Computed values

hexagonal Pd3Ir3GeSi2 (P-6) | SevenNet-0 (machine-learned potential) | C44: 41.77 GPa | VRH Poisson's ratio: 0.409 | polycrystalline longitudinal elastic wave velocity vl: 4.420 km s⁻¹ | polycrystalline transverse sound velocity: 1.735 km s⁻¹ | θD from the mean sound velocity: 238.9 K
tetragonal Sr4Cd4SiGe3 (I4mm) | SevenNet-0 (machine-learned potential) | C44: 16.63 GPa | VRH Poisson's ratio: 0.350 | polycrystalline longitudinal elastic wave velocity vl: 3.431 km s⁻¹ | polycrystalline transverse sound velocity: 1.649 km s⁻¹ | θD from the mean sound velocity: 184.5 K